- KCs3Sb2O5 (space group Cm): r2SCAN+rVV10 E_hull 19 meV/atom, cohesive energy (E_coh) 3.79 eV atom⁻¹, mass density 4.57 g/cm^3, E_form (SOC) -1.685 eV atom⁻¹
- Nb2O5 (space group P212121): r2SCAN shifted to the HSE06 gap long-wavelength limit of the optical refractive index n_∞ 2.10, optical dielectric constant 4.43, n(589 nm) 2.17, Δn (long-wavelength limit) 0.076, birefringence Δn at 589 nm 0.081, reciprocal dispersive power 24 [expt.: Nb2O5 (B, C2/c): refractive index 2.64 (at 632.8 nm)]